First-principles data

[r2SCAN+D4] Sc4Se3SCl4 (P2/c): formation energy = -2.2 eV per atom
[DFT-r2SCAN] V8CoAl (No. 123): shear modulus = 62 GPa, Young's modulus = 162 GPa
[r2SCAN+rVV10] CsZr5N6 (P-3m1): shear modulus = 101 GPa, Young's modulus = 256 GPa
[DFT-r2SCAN] L11 PtAg (No. 166): magnetic moment = 0.0 μB per atom
[DFT-HSE06] Na4Ag2VCl8 (No. 139): calculated least direct gap = 2.81 eV
[DFT-r2SCAN] ZnP2I (No. 14): bulk modulus = 20 GPa
[DFT-r2SCAN] Ta7Nb2InS2 (P4/mmm): volume = 19 Å³ per atom
[DFT-r2SCAN] PaTaC2 (No. 166), neutral C vacancy (V_{C}): change of the net moment by a vacancy = 0.75 μB
[DFT-r2SCAN] Nd2Re3B6 (No. 15), (1 1 -2) slab: surface energy = 2.1 J/m²
[DFT-r2SCAN] LiCu5Pt6O12 (No. 10): density = 9.95 g/cm³, energy above competing phases = 22 meV/atom, states at Fermi level = 0.20 per eV per atom
[r2SCAN+rVV10] Ac3SbTe3 (P213): volume = 35 Å³ per atom
[DFT-r2SCAN] TiOs3Si2 (No. 164): density = 14.14 g/cm³, energy above competing phases = 12 meV/atom, cohesive energy = 6.98 eV/atom